First-principles data

zinc-blende SiGe, Au-on-Si substitution, alloy with ordered site occupancy, spin-only moment 0 μ_B at charge state -1, 1 μ_B at charge state -2 / DFT (r2SCAN) (remark: the spin is unsure; the same atoms are lower as another defect; one charge would lose its carrier to a band; such values missed their lab check) / relaxation energy (charge -1, from the geometry of charge -2) 0.08 eV / Huang Rhys factor (charge -1, from the geometry of charge -2) 5.5 / effective phonon energy (charge -1, along the -1/-2 configuration coordinate) 14 meV / relaxation energy (charge -2, from the geometry of charge -1) 0.08 eV / Huang Rhys factor (charge -2, from the geometry of charge -1) 5.8 / effective phonon energy (charge -2, along the -1/-2 configuration coordinate) 14 meV
monoclinic hafnium dioxide (P2<sub>1</sub>/c, no. 14), C-Sn pair (C<sub>O</sub>–Sn<sub>Hf</sub>), charge -1, spin 1/2, on the O site with 4 Hf at a mean 2.20 Å, about C1 symmetry, nucleus: Sn with 5 O at 2.05 to 2.34 Å and 1 C at 2.06 Å, part of the defect, 2.06 Å from the atom with the most spin / DD-PBE0 on HSE06 geometries (remark: this charge is never the stable one) / net spin on the atom (in its Voronoi cell) -0.005 electrons
gas-phase dissociative electron attachment e⁻ + AsMe2(OSiMe3) → AsMe2 + OSiMe3⁻ / CCSD(T)//ωB97X-D3(BJ) (remark: not checked against measurements) / thermochemical threshold energy at 0 K 0.82 eV
reaction Ir(EtCp)(cod)* → Ir(cyclo[CCH2CH2CHCHCH2CH2CH])(EtCp)* + H* on Ir(211) precovered with 1.1 (EtCp) per nm², 1.82 nm² cell, cod: 1,5-cyclooctadiene / RPBE//rev-vdW-DF2 (remark: the barrier may be far too high, as the path may not begin at the reactant's lowest pose; the layer rearranges into a higher form than its reference, and a lower one may exist; the search may have missed a lower arrangement of the layer; any barrier to entering the layer is left out) / energy of the transition state relative to the gas-phase reactant 1.51 eV
a-Ga-Zn-O (cation ratio Ga:Zn = 2:1), Ga atom (bonded to 4 O; 2.39 Å from the defect) at interstitial H (charge -1; as a hydroxyl; nearest metals Zn at 2.3 Å, Ga at 2.4 Å, Ga at 2.5 Å, Zn at 2.6 Å and Ga at 3.3 Å) / HSE06 on r2SCAN geometries (remark: such values missed their lab check; a learned potential made the glass; it may ionize in a larger cell; metals trap two of the electrons) / quadrupole coupling C_Q of ⁷¹Ga -12.0 MHz
aqueous cleavage of the Si-H bond of SiF3-H by F⁻ with NH4⁺, 3 extra explicit H2O, [preassociated etchant] = 1 M, associative mechanism / ωB97M-V/C-PCM//B3LYP-D4 (remark: this method missed its lab check; no saddle was found, so a constrained structure stands in for it; in ωB97M-V/SMD it lies below a neighboring minimum, so is no barrier from that side) / Gibbs energy of the first transition state relative to the separated reactants (Si-F forms, 25 °C) 32.3 kJ/mol
a bilayer of ZrSSe (Se-Zr-S from the bottom) on SnSe2 midway between AbC AbC and AbC BcA stacking, sites lettered from the bottom, anions in capitals, strained to a common lattice / HSE06-D3(BJ) on r2SCAN+rVV10 geometries (remark: not checked against measurements) / electrostatic potential step (vacuum above minus below) 75.2 mV
reconstructed F-terminated a-SiO<sub>2</sub> surface, one impact of a neutral 50 eV Ar atom, incident 30° off normal, on a line 1.24 Å from O 2.6 Å below the top and 1.90 Å from Si 4.0 Å below the top, slab at 0 K, depth measured down from the highest host atom, negative above it / r2SCAN molecular dynamics (remark: one trajectory, not a mean; a learned potential made the glass) / gain in potential energy (at 160 fs) 10.96 eV
wurtzite aluminium nitride (P6<sub>3</sub>mc, no. 186), Hg-on-Al substitution, charge +1, spin 1, about Cs symmetry, nucleus: Al with 4 N at 1.87 to 1.92 Å, 1.92 Å from the atom with the most spin / PBEsol on HSE06 geometries / quadrupole coupling eQVzz/h of ²⁷Al 5.61 MHz / net spin on the atom (in its Voronoi cell) 0.003 electrons
hydroxylated wurtzite ZnO(0001), with 5.6 bridging OH per nm², ordered monolayer of the aminosilane C12H29NSi (O-H* + R-SiMe2(NMe2) → O-SiMe2R* + HNMe2, R = octyl), 2.77 molecules/nm², 1 per cell / r2SCAN+rVV10 on rev-vdW-DF2 geometries (remark: this kind of calculation missed its lab check; the polar slab has an unscreened field; such changes were mostly too negative) / change in work function on coating (the step in the vacuum level, with no band bending) 0.82 eV
SiH<sub>2</sub>CH<sub>3</sub> on Ni-terminated δ-Ni<sub>2</sub>Si(100) (b < a < c setting) with 13.4 Si nm⁻² preadsorbed, surface cell area 1.05 nm² / rev-vdW-DF2 (remark: the surface itself rearranges) / shortest bond from adsorbate Si to surface Si 2.36 Å / C-H bond length within the adsorbate 1.10 Å / C-Si bond length within the adsorbate 1.89 Å / Si-H bond length within the adsorbate 1.50 Å
unpassivated germanium (100) in the p(2×2) tilted-dimer structure, surface Ge atom (bonded to 3 Ge, and to Cl of the adsorbate; 0.6 Å below the adsorbate-free surface's top heavy atom; one of 2 alike) beside the adsorbed product of the step ZrCl4 → ZrCl3* + Cl*, coverage 0.78 × 10¹⁴ cm⁻² / HSE06 ΔSCF on r2SCAN+rVV10 geometries (remark: its lab check passed, but had no case like this; a 3p hole stands in for the 3d one; the product may have lower forms) / core-level Ge 3d5/2 binding energy (from the vacuum level of the adsorbate-free surface, calibrated to one measured line) 34.32 eV / core-level Ge 3d5/2 binding-energy shift (relative to the substrate's own line) 0.50 eV
CHCHCH* → C<sub>2</sub>H<sub>2</sub>* + CH* on Co/Si-terminated CoSi<sub>2</sub>(110) / RPBE//rev-vdW-DF2 (remark: not checked against measurements) / reaction energy (each species adsorbed separately) 0.76 eV
amorphous In-Ga-Zn oxide (In:Ga:Zn = 5:1:6), O atom (bonded to 2 In and 2 Zn at 1.94 to 2.25 Å), defect-free, quenched sample 7 / LAK on r2SCAN geometries (remark: such values missed their lab check; a learned potential made the glass) / quadrupole coupling C_Q of ¹⁷O -3.16 MHz
single niobium adatom at the B-type step edge, with its triangular microfacet, on palladium (111) / RPBE (remark: the same calculation in r2SCAN+rVV10 missed its lab check on metal adatoms; the adatom is metastable, as it's lower once it enters or rearranges the surface; the slab's magnetism may be an artefact) / adsorption energy at the step's foot, from the free atom (negative if bound) -6.868 eV
In3AlAs4 (P-43m), Nb on In's site, an ordered alloy, with the pure elements as reservoirs / r2SCAN+rVV10 with HSE06 band edges (remark: not checked against measurements) / formation energy with Fermi level in mid gap 1.35 eV / most stable charge with Fermi level in mid gap 1 e
WSe<sub>2</sub> (monolayer), one impact of a neutral 35 eV Ar atom, impinging along the normal, 0.1 Å off the middle of the widest gap between top atoms, lateral distances 1.81 Å and 1.94 Å to two Se atoms at the top, 0 K slab, when the force on the projectile peaks / DFT (r2SCAN) (remark: not checked against measurements; one trajectory, not a mean) / potential energy (relative to the slab at rest and the projectile far away) 12.72 eV
β-gallia, Be-In pair (Be<sub>Ga</sub>–In<sub>Ga</sub>), charge state -1, at two Ga sites coordinated by 4 O at 1.84–1.87 Å and 6 O at 1.94–2.07 Å, respectively / DFT (r2SCAN) / Bader charge of O (one atom 3.0 Å from the defect's centre) -1.39 e / Bader charge of O (one atom 3.1 Å from the defect's centre) -1.31 e / Bader charge of O (one atom 3.2 Å from the defect's centre) -1.31 e / Bader charge of O (one atom 3.8 Å from the defect's centre) -1.31 e / Bader charge of Ga (one atom 3.9 Å from the defect's centre) 1.91 e / Bader charge of Ga (one atom 4.1 Å from the defect's centre) 1.99 e
polar Pca2₁ Hf<sub>0.5</sub>Zr<sub>0.5</sub>O<sub>2</sub> with cation-site fractions of 6.25% Y and 6.25% P, cell relaxed to zero stress, single Hf<sub>14</sub>Zr<sub>14</sub>Y<sub>2</sub>P<sub>2</sub>O<sub>64</sub> SQS, all units switched together via the tetragonal structure / r2SCAN+rVV10 (remark: not checked against measurements; the band's highest image may be no saddle; the tetragonal structure is distorted; the reversed state isn't stable) / barrier to reach the tetragonal phase 38.6 meV per formula unit
In-Ga-Zn oxide (amorphous, 2:3:1 metal atomic ratio), Ga atom (bonded to 4 O; to 5 O without the defect; 3.42 Å from the defect) at an O vacancy (charge +2; the missing O was bonded to 1 In and 2 Ga; nearest metals Ga at 2.4 Å, In at 2.5 Å, Ga at 3.4 Å, In at 3.4 Å and Ga at 3.4 Å) / DFT (r2SCAN) (remark: such values missed their lab check; a learned potential made the glass; includes a lasting rearrangement of the glass; the sign means little, as η is near 1) / quadrupole coupling C_Q of ⁷¹Ga -11.6 MHz / field-gradient asymmetry η 0.90
monoclinic HfO2(001) on amorphous SiO2, O atom (bonded to 1 H at 0.98 Å and 2 Hf at 2.04 to 2.17 Å; bonded to the added H; 0.7 Å into the monoclinic HfO2 from the interface) at interstitial H (charge +1; 0.2 Å into the monoclinic HfO2 from the interface) in a stack / r2SCAN ΔSCF on HSE06 geometries (remark: atoms' shifts narrowly missed their lab check; one small model of the interface) / core-level O 1s binding-energy shift (relative to the mean line inside the monoclinic HfO2 without the defect) 1.86 eV
a-Ga-Zn-O (cation ratio Ga:Zn = 1:2), Zn atom (bonded to 3 O at 1.85 to 1.92 Å), no defects, quench #5 / r2SCAN with semicore states (remark: such values missed their lab check; a learned potential made the glass) / quadrupole coupling C_Q of ⁶⁷Zn 59.3 MHz
OsAl (Pm-3m, no. 221), isolated 1.05 nm thick (100) slab, 7 atomic layers thick, Al-terminated top and bottom, current in the [011] direction at 300 K / PBEsol on rescaled r2SCAN geometries (remark: not checked against measurements) / ballistic conductance per width 12.3 G₀/nm / ballistic conductance per cross-sectional area 0.910 ×10¹⁵ S/m² / ratio to the bulk's ballistic conductance per area 0.664 / ratio to the bulk's conductivity (at the same constant relaxation time) 0.540
In-Ga-Zn oxide (amorphous, 1:4:1 metal atomic ratio), O atom (bonded to 3 Ga; 2.11 Å from the defect) at an O vacancy holding two H (charge +2; as one H on metal and a hydroxyl; the missing O was bonded to 2 Ga and 1 Zn; nearest metals Ga at 1.8 Å, Ga at 1.9 Å, Zn at 2.6 Å, Ga at 2.9 Å and Ga at 3.7 Å) / DFT (r2SCAN) (remark: such values missed their lab check; a learned potential made the glass) / quadrupole coupling C_Q of ¹⁷O 5.28 MHz / field-gradient asymmetry η 0.48